Computed values

When copper scandium oxide (CuScO<sub>2</sub>) (P6<sub>3</sub>/mmc, hexagonal) (at the lattice parameters of CuGaO<sub>2</sub>) is calculated with DFT (PBEsol), the lowest zone-center optical phonon frequency (negative if imaginary) is 13.16 1/cm, the ⟨ε<sub>∞</sub>⟩ is 6.719 and the mean long-wavelength refractive index is 2.592.
We ran r2SCAN meta-GGA on GaSc<sub>3</sub>YN<sub>5</sub> (R3m, rhombohedral) and found that its lowest zone-center optical phonon frequency (negative if imaginary) is 84.63 1/cm, its ⟨ε<sub>∞</sub>⟩ is 9.196 and its mean long-wavelength refractive index is 3.033.
When Nb<sub>2</sub>Pd<sub>3</sub>Te<sub>8</sub> (Pbam, orthorhombic) is calculated with r2SCAN meta-GGA (remark: doubtful: the gap is so narrow that the bands may be inverted), the electron band mass is 0.41 mₑ.
When RhPtCoFe (Pmmm, orthorhombic) is calculated with SevenNet-0 (machine-learned potential), the E<sub>f</sub> is -0.12 eV atom⁻¹.
We ran TASK on ordered In<sub>0.5</sub>Ga<sub>0.5</sub>P (P3m1, trigonal) (strained +1.5% in shear between [11-20] and [1-100]) and found that its calculated energy gap is 1.65 eV. In the lab, unstrained In0.5Ga0.5P (alloy) shows a band gap of 1.99 eV (13 K, direct).
We ran GFN1-xTB (tight binding) on Ga<sub>3</sub>P<sub>2</sub>As (P-4m2, tetragonal) (+2.25% [100] uniaxial strain, lateral dimensions fixed) and found that its strain energy is 4.093 meV atom⁻¹ and its stress along the uniaxial loading direction (positive for tension) is 2.479 GPa.
We ran MACE-MPA-0 (machine-learned potential) on InZr<sub>2</sub>S<sub>3</sub> (P-3m1, trigonal) (pressurized to 1.5 GPa) and found that its atomic volume is 20.6 Å^3/atom.
We ran r2SCAN meta-GGA on ordered NbAs<sub>0.75</sub>P<sub>0.25</sub> (C2, monoclinic) ((010)-plane biaxial strain: -0.8%) and found that its strain energy is 2.520 meV atom⁻¹ and its mean in-plane normal stress in the tension-positive convention is -2.796 GPa.
We ran DFT (PBEsol) on a sheet of MoSSe (-2% biaxial strain in its plane) and found that its calculated energy gap is 1.63 eV.
We ran DFT (PBEsol) on W<sub>2</sub>MoN<sub>3</sub> (P-62c, hexagonal) ((11-20)-plane biaxial strain: +2%, cell clamped out of plane) and found that its mean NN distance is 2.120 Å, its shortest N–X distance (X in the first shell) is 2.115 Å and its first-shell N bond distance (max.) is 2.394 Å.
We ran r2SCAN meta-GGA on MnAl (Pm-3m) and found that its electronic DOS in a window of about ±0.2 eV centered on the Fermi energy is 0.507 states/eV per atom, its mean Fermi speed is 5.492 10⁵ m/s, its near-E<sub>F</sub> spin polarization is -42.53 % and its maximum local spin moment is 3.358 μB. When MnAl (τ, P4/mmm) is measured, the ordered moment is 1.94 μB (for Mn).
When δ-MoN (P63mc) (-4.5% uniaxial strain along [0001]) is calculated with r2SCAN meta-GGA (remark: doubtful: the average over energy may be far from the value at the Fermi level itself, and can even change the other way), the electronic DOS in a window of about ±0.4 eV centered on the Fermi energy is 0.343 states/eV per atom.